ordered Hf0.5Zr0.5O2 [Pc], hafnium-site gallium, net magnetization 2 μB (q = +1), 1 μB (q = 0), metastable geometry for q = +1
functional: DD-r²SCAN
remark: the same atoms are lower as another defect; such values missed their lab check
effective phonon energy (charge +1, along the +1/0 configuration coordinate): 27 meV
relaxation energy (charge 0, from the geometry of charge +1): 1.32 eV
Huang Rhys factor (charge 0, from the geometry of charge +1): 39
effective phonon energy (charge 0, along the +1/0 configuration coordinate): 29 meV
emission width at 0 K (electron capture at charge +1): 0.54 eV

beta-Si3N4 [P6_3/m], carbon interstitial, net magnetization 1 μB (q = +1), 2 μB (q = 0), metastable geometry for q = +1
functional: DD-r²SCAN
remark: one vibration describes it poorly; such values missed their lab check
effective phonon energy (charge +1, along the +1/0 configuration coordinate): 99 meV
Huang Rhys factor (charge 0, from the geometry of charge +1): 36
effective phonon energy (charge 0, along the +1/0 configuration coordinate): 76 meV

monoclinic HfO2 [P2_1/c], hafnium-site iron, μ_tot(q = 0) = 4 μB, μ_tot(q = -1) = 5 μB
functional: HSE06
remark: the spin is unsure; such values missed their lab check
effective phonon energy (charge 0, along the 0/-1 configuration coordinate): 31 meV
relaxation energy (charge -1, from the geometry of charge 0): 1.20 eV
Huang Rhys factor (charge -1, from the geometry of charge 0): 32
effective phonon energy (charge -1, along the 0/-1 configuration coordinate): 32 meV
emission width at 0 K (electron capture at charge 0): 0.59 eV

zircon-type HfSiO4, silicon-site aluminum, μ_tot(q = +1) = 2 μB, μ_tot(q = 0) = 1 μB
functional: HISS
remark: the same atoms are lower as another defect; such values missed their lab check
effective phonon energy (charge +1, along the +1/0 configuration coordinate): 30 meV
relaxation energy (charge 0, from the geometry of charge +1): 1.42 eV
Huang Rhys factor (charge 0, from the geometry of charge +1): 36
effective phonon energy (charge 0, along the +1/0 configuration coordinate): 34 meV
emission width at 0 K (electron capture at charge +1): 0.54 eV

InGaZnO4 [P2/m], zinc-on-indium antisite defect, cations ordered, In site, first shell of 6 O with mean distance 2.19 Å, m_tot = 2 μB at q = +1 and 1 μB at q = 0
functional: HSE06
remark: such values missed their lab check
effective phonon energy (charge +1, along the +1/0 configuration coordinate): 20 meV
relaxation energy (charge 0, from the geometry of charge +1): 0.65 eV
Huang Rhys factor (charge 0, from the geometry of charge +1): 21
effective phonon energy (charge 0, along the +1/0 configuration coordinate): 23 meV
emission width at 0 K (electron capture at charge +1): 0.39 eV

β-Ga2O3 [C2/m], gallium-site chromium, Ga site type: 6 × O at mean 2.00 Å, spin polarization 1 μB at q = +2 and 2 μB at q = +1, metastable minimum used for q = +2
functional: r2SCAN
remark: may be a broken-symmetry spin state; one charge would lose its carrier to a band; such values missed their lab check
effective phonon energy (charge +2, along the +2/+1 configuration coordinate): 33 meV
relaxation energy (charge +1, from the geometry of charge +2): 0.72 eV
Huang Rhys factor (charge +1, from the geometry of charge +2): 15
effective phonon energy (charge +1, along the +2/+1 configuration coordinate): 39 meV
emission width at 0 K (electron capture at charge +2): 0.49 eV

zincblende InP [F-43m], indium vacancy, net magnetization 1 μB (q = 0), 2 μB (q = -1), metastable geometry for q = 0
functional: r2SCAN
remark: the same atoms are lower as another defect; may be a broken-symmetry spin state; the spin is unsure; such values missed their lab check
effective phonon energy (charge 0, along the 0/-1 configuration coordinate): 9 meV
relaxation energy (charge -1, from the geometry of charge 0): 0.16 eV
Huang Rhys factor (charge -1, from the geometry of charge 0): 13
effective phonon energy (charge -1, along the 0/-1 configuration coordinate): 11 meV
emission width at 0 K (electron capture at charge 0): 0.10 eV

wurtzite GaN, oxygen interstitial, μ_tot(q = +1) = 1 μB, μ_tot(q = 0) = 0 μB
functional: r2SCAN
remark: the same atoms are lower as another defect; such values missed their lab check
effective phonon energy (charge +1, along the +1/0 configuration coordinate): 28 meV
relaxation energy (charge 0, from the geometry of charge +1): 0.88 eV
Huang Rhys factor (charge 0, from the geometry of charge +1): 24
effective phonon energy (charge 0, along the +1/0 configuration coordinate): 33 meV
emission width at 0 K (electron capture at charge +1): 0.32 eV

monoclinic ZrO2 [P21/c], Li on Zr's site, net spin 0 μB at charge -1 and 1 μB at charge -2
functional: DD-r²SCAN
remark: one charge is never the lowest (negative U); one vibration describes it poorly; such values missed their lab check
effective phonon energy (charge -1, along the -1/-2 configuration coordinate): 102 meV
effective phonon energy (charge -2, along the -1/-2 configuration coordinate): 38 meV

wurtzite AlN [P63mc], Be on Al's site next to a vacancy of Al, net spin 1 μB at charge +1 and 0 μB at charge 0, in a metastable form at charge +1
functional: r2SCAN
remark: the same atoms are lower as another defect; may be a broken-symmetry spin state; the spin is unsure; such values missed their lab check
effective phonon energy (charge +1, along the +1/0 configuration coordinate): 43 meV
relaxation energy (charge 0, from the geometry of charge +1): 0.80 eV
Huang Rhys factor (charge 0, from the geometry of charge +1): 12
effective phonon energy (charge 0, along the +1/0 configuration coordinate): 61 meV

diamond cubic Si, substitutional zinc paired with a hydrogen interstitial, μ_tot(q = 0) = 1 μB, μ_tot(q = -1) = 0 μB
functional: DD-r²SCAN
remark: such values missed their lab check
effective phonon energy (charge 0, along the 0/-1 configuration coordinate): 24 meV
relaxation energy (charge -1, from the geometry of charge 0): 0.13 eV
Huang Rhys factor (charge -1, from the geometry of charge 0): 4.6
effective phonon energy (charge -1, along the 0/-1 configuration coordinate): 28 meV
emission width at 0 K (electron capture at charge 0): 0.15 eV

α-quartz SiO2, silicon-site boron, net magnetization 2 μB (q = +1), 1 μB (q = 0), metastable geometry for q = 0
functional: r2SCAN
remark: the same atoms are lower as another defect; one charge would lose its carrier to a band; such values missed their lab check
effective phonon energy (charge +1, along the +1/0 configuration coordinate): 18 meV
relaxation energy (charge 0, from the geometry of charge +1): 0.64 eV
Huang Rhys factor (charge 0, from the geometry of charge +1): 15
effective phonon energy (charge 0, along the +1/0 configuration coordinate): 26 meV
emission width at 0 K (electron capture at charge +1): 0.53 eV